Calculated properties

1. KAcSiTe4 in P21: r2SCAN+rVV10 ρ_calc 5.18 g/cm3, E_hull (compound itself excluded from the hull) 0 meV/atom, cohesive energy per atom 3.87 eV atom⁻¹
2. Na2S2O8 in P-1, #2: r2SCAN, of the electrons alone, at long wavelengths RI 1.506, birefringence 0.127